Simulation summary

[DFT (PBEsol)] monoclinic NiPtAg2O4 [P2/m], ε_[010] = -1.5%, uniaxial: E(ε) − E(0) = 1.791 meV atom⁻¹, tension-positive uniaxial stress = -3.058 GPa
[HSE03] cubic ScCdNi4 [F-43m], using the ScMnNi4 cell parameters: theoretical electronic band gap = 0.00 eV
[mBJ] Li2GeSe3 [Imm2]: theoretical lowest direct band-gap energy E_dir = 1.383 eV
[DFT (PBEsol)] rhombohedral GaBP2 [R3m] (remark: doubtful): static dielectric constant ε0 = 11.6
[SevenNet-l3i5 (machine-learned potential)] hexagonal SrPt2Cd3 [P6/mmm]: bulk modulus B0 = 81 GPa
[r2SCAN+D3(BJ)] tetragonal Ag2ScInS4 [I-4], applied [001]–[100] shear of +1.2%: theoretical lowest direct band-gap energy E_dir = 2.037 eV
[DFT (PBEsol)] Ba2ScBiO6 [Fm-3m]: me* = 0.53 m_0
[SevenNet-0 (machine-learned potential)] LaY4Ag [P4/mmm]: C44 = 4.72 GPa, Poisson's ratio (Hill) = 0.422, speed of sound (longitudinal, polycrystalline) = 3.090 km s⁻¹, transverse wave speed cT in a polycrystalline solid = 1.132 km s⁻¹, elastic Debye temperature θD = 122.3 K
[SevenNet-0 (machine-learned potential)] orthorhombic NbRh2 [Cmcm]: bulk modulus B0 = 201 GPa
[DFT (PBEsol)] trigonal Ga2Al2N3P [P3m1]: bulk modulus B0 = 149 GPa
[DFT (PBEsol)] tetragonal YZrN2 [P4/mmm]: bulk modulus B0 = 218 GPa
[hybrid DFT (HSE06)] rhombohedral ordered Ga0.6Al0.4P0.4Sb0.6 [R3m], +0.5% (0001) biaxial strain (remark: without LO-TO splitting): ω_max(Γ) = 389 cm⁻¹
[DFT (PBEsol)] tetragonal RbNa2CuS2 [I4/mmm]: one-third of the trace of the high-frequency dielectric tensor = 3.692, orientationally averaged refractive index in the long-wavelength limit = 1.921, Δn (ne − no) = 0.207
[PBEsol+DMFT] Ta2ZrMoC4 [Pmmm]: maximum long-time d-shell magnetic moment in the paramagnetic phase = 0.177 μ_B, max. instantaneous d moment = 1.744 μ_B, m*/m_band = 1.062
[DFT (r2SCAN)] tetragonal NiGaAs [P4/nmm]: density = 7.440 g/cm^3, mean NN distance = 2.501 Å, a-axis lattice constant = 4.091 Å, c-axis lattice parameter = 5.423 Å, average of the 10 shortest interatomic distances from the Ga site = 2.710 Å
[DFT (PBEsol)] B19 TiPt [Pmma], -1% biaxial strain in the (001) plane: D(E) averaged from about 0.2 eV below to about 0.2 eV above EF = 0.953 states/eV per atom, average vF = 3.538 10⁵ m/s, E(ε) − E(0) = 3.886 meV atom⁻¹, direction-averaged in-plane stress σip (positive for tension) = -4.297 GPa
[MEAM (force field)] L12 MnNi3 [Pm-3m], -1% uniaxial strain along [001]: lowest q = 0 optical phonon frequency ν_opt (minus sign if imaginary) = 210.4 cm⁻¹
[DFT (r2SCAN)] tetragonal HfZr2SiO8 [I-42m], at 10 GPa: lowest q = 0 optical phonon frequency ν_opt (minus sign if imaginary) = 138.3 cm⁻¹, one-third of the trace of the high-frequency dielectric tensor = 4.515, orientationally averaged refractive index in the long-wavelength limit = 2.125, Δn (ne − no) = -0.069
[PBEsol+SOC] Sn2SiGe3 [Cm]: D(E) averaged from about 0.2 eV below to about 0.2 eV above EF = 0.031 states/eV per atom
[DFT (r2SCAN)] c-BN, ε_[111] = +1.2%, uniaxial: E(ε) − E(0) = 2.432 meV atom⁻¹, tension-positive uniaxial stress = 11.55 GPa
[DFT (r2SCAN)] Na3Ba2CaP2Sb [Amm2]: static dielectric constant ε0 = 21.9
[PET-OMAD-S (machine-learned potential)] Sr3STe2 [P-3m1]: shear modulus (VRH average) = 24.60 GPa, Young's modulus (Voigt–Reuss–Hill average) = 61.10 GPa, C11 = 67.93 GPa, C12 = 21.18 GPa, C13 = 27.76 GPa, C33 = 66.25 GPa
[PET-OMat-S+D3(BJ) (machine-learned potential)] rhombohedral Na2CuRhCl6 [R3] (remark: doubtful: it relaxed to a cell whose proportions differ from the given one's by over 8%; without LO-TO splitting): ω_max(Γ) = 316 cm⁻¹
[PET-OMat-S (machine-learned potential)] orthorhombic NiSbSe [Pmn21]: shear modulus (VRH average) = 36.57 GPa, Young's modulus (Voigt–Reuss–Hill average) = 96.36 GPa, Poisson's ratio (Hill) = 0.317, speed of sound (longitudinal, polycrystalline) = 4.347 km s⁻¹, transverse wave speed cT in a polycrystalline solid = 2.248 km s⁻¹, elastic Debye temperature θD = 276.8 K